Computed values

- Nb₃AsP₂ in No. 8, Cm ordering, 25% unlike pairs: PBEsol volume per atom 16.1 Å³/atom
- Mo₂TaN₃ in No. 164, 1.5 GPa: SCAN average DOS within approximately ±0.2 eV of the Fermi level 0.484 states/eV per atom